formula  space group  system  method  remark  result
Sr3Ca3As4Sb2  P-62m  -  PET-OMAD-S+D3(BJ) (machine-learned potential)  without LO-TO splitting  ω_max(Γ) 229 cm^-1
Rh2CoSi  I4/mmm  -  LDA  -  average volume per atom 12 Å^3/atom
tetragonal IrVGe  P-42m  -  PBEsol  without LO-TO splitting  ω_max(Γ) 342 cm^-1
2H-tantalum(IV) sulfide  -  -  r²SCAN+rVV10  doubtful: it includes the strain energy of another functional's geometry  relative energy vs. the R-3m polymorph -16.66 meV atom⁻¹
orthorhombic Ga3Sr4Ge  Pmm2  -  SevenNet-0 (machine-learned potential)  -  Hill-averaged shear modulus G_H 10.71 GPa; isotropic Young's modulus in the Voigt–Reuss–Hill (VRH) scheme 28.51 GPa; isotropic Poisson ratio (VRH) 0.331; v_L (polycrystal) 3.161 km/s; S-wave velocity of the polycrystalline material 1.588 km/s; Debye temperature (elastic) 168.9 K
Pb4S3  R-3m  -  LDA  -  electronic density of states near the Fermi level (within about 0.2 eV) 0.350 states/eV per atom
C2H6Hg2O6S2  C2/c  -  r²SCAN+D4  -  average electron effective mass 0.65 m0
Ti2V2SSe7  P3m1  on the lattice of Ti2Mo2SSe7  SOGGA  -  net spin moment 0.1 μB per atom
rhombohedral zinc metagermanate  R32  same cell size and shape as NiGeO3  PBEsol  -  elastic stiffness c33 368.2 GPa; elastic stiffness c44 79.14 GPa; isotropic Poisson ratio (VRH) 0.346; v_L (polycrystal) 7.265 km/s; S-wave velocity of the polycrystalline material 3.524 km/s; Debye temperature (elastic) 557.0 K
Ru9Ni  P-6m2  -1.2% biaxial strain in the (0001) plane  r2SCAN  -  electronic density of states near the Fermi level (within about 0.2 eV) 0.855 states/eV per atom; strain energy per atom 8.703 meV atom⁻¹; average in-plane normal stress (+ tensile, − compressive) -8.745 GPa
AgCu2In5  Cm  -  PET-OMAD-S (machine-learned potential)  -  average volume per atom 20 Å^3/atom
trigonal HgZn7Se7Te  P3m1  -  r2SCAN  -  average volume per atom 24 Å^3/atom
tetragonal NiHf4Sb  P4/mcc  -  SevenNet-0 (machine-learned potential)  without LO-TO splitting  ω_max(Γ) 274 cm^-1
monoclinic Sr2BaO3  C2/m  -  rigid-ion Morse (force field)  -  bulk elastic modulus 68 GPa
tetragonal Bi4Pt4Zr2Hf  I-42m  [100], [001] shear strain component = +2.25%  MACE-MPA-0 (machine-learned potential)  -  strain energy per atom 1.450 meV atom⁻¹; shear component of the stress tensor 0.815 GPa
orthorhombic HfBa2OS3  Immm  -  SevenNet-0 (machine-learned potential)  -  Hill-averaged shear modulus G_H 31.07 GPa; isotropic Young's modulus in the Voigt–Reuss–Hill (VRH) scheme 80.44 GPa; isotropic Poisson ratio (VRH) 0.294; v_L (polycrystal) 4.408 km/s; S-wave velocity of the polycrystalline material 2.379 km/s; Debye temperature (elastic) 272.5 K